Computed values

- La$_{5}$AgSn$_{3}$ (P6$_{3}$/mcm): r²SCAN average Bader charge of La 1.26 e, average Bader charge of Ag -0.83 e, average Bader charge of Sn -1.82 e
- ScCo2B6 (Immm): r²SCAN ε$_{2}$ at 0.5 eV excluding the intraband (Drude) term 25, ε$_{2}$ at 0.75 eV excluding the intraband (Drude) term 22, ε$_{2}$ at 1 eV excluding the intraband (Drude) term 25, ε$_{2}$ at 1.25 eV excluding the intraband (Drude) term 25, ε$_{2}$ at 1.5 eV excluding the intraband (Drude) term 22, ε$_{2}$ at 2 eV excluding the intraband (Drude) term 20
- Sm$_{4}$Pd$_{10}$In$_{21}$ (C2/m): r²SCAN bulk resistivity times mean free path along the axis where the product is largest 63.4 ×10⁻¹⁶ Ω m²
- LaRh$_{2}$IrAl$_{4}$ (R$\bar{3}$m): r²SCAN partial DOS of La 5d states at E$_{F}$ per eV and La atom 0.75, partial DOS of La 4f states at E$_{F}$ per eV and La atom 0.070, partial DOS of Rh 4d states at E$_{F}$ per eV and Rh atom 0.32, partial DOS of Ir 5d states at E$_{F}$ per eV and Ir atom 0.19, partial DOS of Al 3p states at E$_{F}$ per eV and Al atom 0.22